Computed values

crystal; theory; remark; result
P42/mnm GeO2(110) on Fdd2 Ba3P4(110); r2SCAN+rVV10; -; "work of interfacial separation 1.10 J m⁻²; d_min (film–substrate) 2.59 Å"
Fm-3m NaCl(100) on C2/m Gd3BiO3(100); r2SCAN+rVV10; -; "work of interfacial separation 0.457 J m⁻²; d_min (film–substrate) 2.33 Å; potential step due to the interface dipole -1.07 eV"
scandium fluoride (110) [Pm-3m]/indium phosphide (110) [F-43m]; r2SCAN+rVV10; -; "work of interfacial separation 0.858 J m⁻²; d_min (film–substrate) 2.23 Å; potential step due to the interface dipole 1.83 eV"
CuAu3(100) [Pm-3m]/barium titanate (100) [P4mm]; r2SCAN+rVV10; this method failed a lab check: work of separation; work of interfacial separation 1.37 J m⁻²
cobalt disilicide (110) [Fm-3m]/ruthenium ditelluride (110) [Pa-3]; r2SCAN+rVV10; this method failed a lab check: work of separation; work of interfacial separation 1.96 J m⁻²
lead chlorofluoride (001) [P4/nmm]/barium titanate (100) [P4mm]; r2SCAN+rVV10; -; "work of interfacial separation 0.693 J m⁻²; d_min (film–substrate) 2.61 Å; potential step due to the interface dipole -0.550 eV"
indium(001) [I4/mmm]/TbHg(100) [Pm-3m]; r2SCAN+rVV10; -; "work of interfacial separation 2.28 J m⁻²; d_min (film–substrate) 3.18 Å; work function difference (film minus the substrate) 0.602 eV"
R-3m Pt3Te4(0001) on Fm-3m Cu(111); r2SCAN+rVV10; -; "work of interfacial separation 1.48 J m⁻²; d_min (film–substrate) 2.50 Å; work function difference (film minus the substrate) -0.231 eV"